Calculated properties

A surface Si atom (bonded to 3 Si, and to Cl of the adsorbate; 1.3 Å below the adsorbate-free surface's top heavy atom) beside reacted AlMe2Cl (split into CH3AlCl (on Si) and CH3 (on Si)) on adsorbate-free Si(111) (2×2) surface with adatoms and rest atoms (surface coverage 0.65 nm⁻²) was studied in r²SCAN+rVV10 (remark: the real surface's full reconstruction is left out; other products may be lower), where its shortest bond length Si-Si equals 2.38 Å, its longest bond length Si-Si equals 2.39 Å and its bond length Si-Cl (to the adsorbate) equals 2.24 Å.